Formula & Space group & Theory & States at the Fermi level [per eV per atom] \\
\hline
orthorhombic Ir$_5$PtAl$_6$ & Cmmm, orthorhombic & r2SCAN & 0.23 \\
monoclinic In$_4$BiTe$_2$ & C2/m, monoclinic & r²SCAN+rVV10 & 0.32 \\